First-principles data

When Bi substituting for P in black P (space group Cmce) (1 in 24) is calculated with LDA, the calculated HOMO-LUMO gap is 0.117 eV.

We ran LDA on the (100) facet of Y₂HfGa₂ (space group P4/mbm, #127) (18.2-Å-thick slab) and found that its calculated band gap Eg is 0.00 eV.

When the (112̄0) facet of CaPtAs (space group P6̄m2, #187) (8.4-Å-thick slab) is calculated with r2SCAN, the surface energy is 1.09 J m⁻².

When the point defect Mo_Ti in ilmenite nickel titanium oxide (7.14% Mo doping) is calculated with r2SCAN (remark: not the ground state; doubtful), the total magnetic moment per cell is 26 μB and the highest spin moment of any atom is 1.658 μB.

When magnesium germanium nitride (space group I4̄2d, #122) is calculated with PBEsol, the Debye characteristic temperature from elastic data is 617.0 K.

When the point defect Ir_Mg in magnesium orthosilicate (space group Fd3̄m, #227) (site fraction 1/8) is calculated with vdW-DF2, the total magnetic moment per cell is 1 μB and the highest spin moment of any atom is 0.708 μB.

We ran r2SCAN on the neutral point defect Co_Pt (site 2 of 5) in MoCoPt₁₄ (space group P4/mmm, #123) (periodic cell with 32 atoms) and found that its average outward breathing displacement of the defect's nearest neighbours is -0.035 Å and its greatest distance moved by any host atom is 0.040 Å.

When N substituting for O (site 3 of 4) in TiVO4 (space group P-1) (1 in 24) is calculated with r2SCAN+rVV10, the total magnetic moment per cell is 5 μB and the highest spin moment of any atom is 0.764 μB.

When the neutral point defect Ga_N in Zr₄GaPN₂ (space group P6̄m2, #187) (periodic cell with 32 atoms) is calculated with r2SCAN-L, the density of states within about 0.4 eV of the Fermi energy is 0.300 states/eV per atom.

When LaCdGa₂Al₄ (space group P4/mmm, #123) is calculated with PET-OMAD-S (machine-learned potential), the ΔEf is -0.15 eV/atom.

When the (110) facet of TiIrO₄ (space group I4₁md, #109) (9.3-Å-thick slab) is calculated with r2SCAN, the calculated lowest direct band-gap energy E_dir is 0.203 eV.

We ran r2SCAN on Pd₄Au₅ (space group Immm, #71) and found that its ΔEf is -0.09 eV/atom.